monoclinic MgMn₂WO₆ (P2₁/c) by r2SCAN+U => volume 10.7 Å3/atom
orthorhombic VMo₅Rh₆ (Immm) by DFT (r2SCAN) => density of states at the Fermi energy 0.60 per eV per atom
ZrAuZnGa (Pmmm) by DFT (r2SCAN) => avg. Bader vol. (Zr) 14.2 Å^3, avg. Bader vol. (Au) 23.0 Å^3, avg. Bader vol. (Zn) 14.7 Å^3, avg. Bader vol. (Ga) 17.2 Å^3
SrAu4Al2 (I4/mmm) by DFT (r2SCAN) => rigidity modulus 28.4 GPa, Young modulus 78.2 GPa, lateral contraction ratio ν 0.38, density ρ 11.6 g/cc, incompressibility K 106 GPa, universal anisotropy index (5G_V/G_R + K_V/K_R − 6) 1.3
orthorhombic ZnMnSnSe₄ (Imma) by DFT (r2SCAN) => formation energy per atom -0.65 eV atom⁻¹
triclinic ZnIn₂VO₆ (P1) by r2SCAN+U => electron density-of-states effective mass 1.8 m₀, CB effective density of states at 300 K 5.9e+19 cm⁻³, E(next same-spin CB) − E(lowest CB) 0.32 eV, separation between E_c↑ and E_c↓ 0.51 eV, effective hole mass 5.7 m₀, hole density-of-states effective mass 5.7 m₀
NaLuTe2 (P-3m1) by r2SCAN+rVV10 => volume 30.2 Å3/atom
monoclinic yttrium titanium tantalate (YTiTaO₆) (P2₁/c) by DFT (r2SCAN) => elastic tensor component C46 -0.6 GPa
Sc2Pt4GaSi3 (P-4m2) by DFT (r2SCAN) => density of states at the Fermi energy 0.50 per eV per atom
monoclinic FeAlSb₆ (C2/m) by hybrid DFT (HSE06) => calculated E_gap 0.00 eV
tetragonal Sr₂Mg₅As₃N₂ (I4/mmm) by DFT (r2SCAN) => Drude plasma energy ħΩ_p 1.98 eV, v_F,rms 2.90 ×10⁵ m/s, resistivity–mean free path product (ρλ) 37.8 ×10⁻¹⁶ Ω m², lowest Drude plasma frequency 1.07 eV, ω_p,max 2.30 eV, figure of merit ρλ along the optimal transport axis 28.0 ×10⁻¹⁶ Ω m²
rhombohedral Ag₈BiTe₆ (R3̄) by r2SCAN+rVV10 => Drude plasma energy ħΩ_p 1.82 eV, v_F,rms 2.65 ×10⁵ m/s, resistivity–mean free path product (ρλ) 41.7 ×10⁻¹⁶ Ω m², lowest Drude plasma frequency 1.04 eV, ω_p,max 2.11 eV, figure of merit ρλ along the optimal transport axis 32.2 ×10⁻¹⁶ Ω m²
Ra2CuSi2O7 (P-421m) by hybrid DFT (HSE06) => calculated smallest direct band-gap energy E_g,dir 3.88 eV, calculated SOC-corrected band gap 3.83 eV
CaAg2CrF8 (P2/m) by r2SCAN+U => calculated smallest direct band-gap energy E_g,dir 0.24 eV
triclinic C₂₂H₂₄CuN₄O₄ (P1̄) by r2SCAN+rVV10 => magnetisation μ_0M 0.023 T
cubic Nb₆RhIr (Pm3̄) by DFT (r2SCAN) => orbital-resolved DOS at E_F for Nb 4d (eV⁻¹ per Nb atom) 0.55, orbital-resolved DOS at E_F for Rh 4d (eV⁻¹ per Rh atom) 0.46, orbital-resolved DOS at E_F for Ir 5d (eV⁻¹ per Ir atom) 0.27